First-principles data

Crystal	Symmetry	Theory	Br quadrupolar coupling constant CQ (absolute value) [MHz]	Position of the highest-frequency peak in the bromine NQR spectrum [MHz]
RbAg2Br4	P42/mmc	r2SCAN+rVV10	161	84.0